Hf(CpH)Cl2 adsorbed on Hf/N-terminated HfN(100) by rev-vdW-DF2 -> shortest interfacial Hf–N bond, adsorbate Hf to surface N 2.15 angstrom, shortest Hf_ads–Hf_surf distance 3.11 angstrom, shortest interfacial C–Hf bond, adsorbate C to surface Hf 2.57 angstrom, shortest interfacial Cl–Hf bond, adsorbate Cl to surface Hf 2.62 angstrom, longest intra-adsorbate Hf-C bond length 2.60 angstrom, longest C–C bond in the adsorbed species 1.56 angstrom